r2SCAN on HSE06 geometries predicts that indium on the hafnium site adjacent to indium on the hafnium site in monoclinic HfO₂ (defect charge -1, electron spin 1/2, point symmetry ~C1) (remark: this charge is never the stable one) has a total net spin on hafnium atoms of -0.02 electrons, a total net spin on indium atoms of -0.01 electrons and a total net spin on oxygen atoms of 1.03 electrons.
r2SCAN on HSE06 geometries predicts that nitrogen on the oxygen site adjacent to silicon on the hafnium site in ZrHfO₄ (space group Pc) (polar orthorhombic, layer-by-layer Hf/Zr ordering on (001), defect charge +2, total spin 1/2, O site (nearest neighbors: 2 Hf + 2 Zr, avg. 2.19 Å), defect point group ≈ C1) has a total net spin on hafnium atoms of 0.00 electrons, a total net spin on nitrogen atoms of 0.68 electrons, a total net spin on oxygen atoms of 0.32 electrons, a total net spin on silicon atoms of 0.00 electrons and a total net spin on zirconium atoms of 0.00 electrons.